Cs2PbTe2 (#72) (-2.4% biaxial strain in the (001) plane) was studied in DFT-HSE06, where its theoretical smallest direct gap equals 2.139 eV, its energy relative to the unstrained cell equals 5.050 meV/atom and its mean in-plane stress, positive in tension equals -0.676 GPa.